First-principles data

* BeHg₂CdTe₄ (space group I4̄, No. 82): GGA-PBEsol me* 0.04 mₑ
* InHgBr (space group F4̄3m, No. 216): vdW-DF2 me* 0.55 mₑ
* Zn₂CdMg₂Se₅ (space group I4̄m2, No. 119): LDA me* 0.11 mₑ
* Zn₂OS (space group I4̄2d, No. 122): GGA-PBEsol me* 0.15 mₑ
* MnNbVO6 (space group P1): HSE (remark: doubtful) me* 4.35 mₑ
* TlK₂PO₄ (space group I4̄2m, No. 121): HSEsol me* 0.97 mₑ
* Ba₃GeS₃O₂ (space group Cmm2, No. 35): HSE me* 0.74 mₑ
* Na₂KSbO₄ (space group I4̄2m, No. 121): LDA me* 0.46 mₑ
* AlLuK₂O₄ (space group P2/m, No. 10): optB88-vdW me* 0.38 mₑ
* MgZnCuInS4 (space group I-4): r²SCAN me* 0.20 mₑ
* AlGaInAs₃ (space group C222₁, No. 20): GGA-PBEsol me* 0.04 mₑ
* Ba₃BN₃ (space group P4/mmm, No. 123): r²SCAN me* 0.43 mₑ
* ScRhBr₆ (space group C2, No. 5): r²SCAN+D3(BJ) (remark: doubtful) me* 2.51 mₑ
* HRhSe₂ (space group Pmn2₁, No. 31): HSE06+D3(BJ) me* 0.47 mₑ
* Sr2OsO6 (space group P-3): r²SCAN (remark: doubtful) me* 1.06 mₑ
* NiMgO₂ (space group Pmmm, No. 47): TASK me* 1.26 mₑ
* Ga₅InAs₆ (space group P31m, No. 157): r²SCAN me* 0.05 mₑ
* BaAs (space group P-62m): GGA-PBEsol (remark: doubtful: the gap is so narrow that the bands may be inverted) me* 0.25 mₑ
* BeAg2GeTe3Se (space group P1): r²SCAN me* 0.28 mₑ
* Rb₂SCl₆ (space group Fm3̄m, No. 225): r²SCAN me* 0.57 mₑ
* AuCs₃Br₂ (space group I4/mmm, No. 139): GGA-PBEsol me* 0.47 mₑ
* RhAgCs₂F₆ (space group Fm3̄m, No. 225): GGA-PBEsol me* 0.89 mₑ
* Sn₄S₇Te (space group R3m, No. 160): BLYP me* 0.44 mₑ
* NbTl₂KSe₄ (space group I4̄2m, No. 121): rMGGAC (remark: doubtful) me* 1.10 mₑ